Simulation summary

Compound & Space group & System & Functional & Calculated band gap [eV] & measured \\
\hline
HfS2 & P-3m1 & on the lattice of HfSe2 & WC & 1.2 & unstrained HfS2 (P-3m1): band gap 1.96 eV (indirect) \\
germanium monotelluride & - & sheet, -1% biaxial strain in its plane & rSCAN & 0.8 & - \\
BeSnO2 & I-42d & on the lattice of BeZnO2 & vdW-DF-cx & 0.0 & - \\
CuSnO2 & - & sheet, +1.5% uniaxial strain in its plane, at right angles to a shortest lattice vector & GGA-PBE & 0.0 & - \\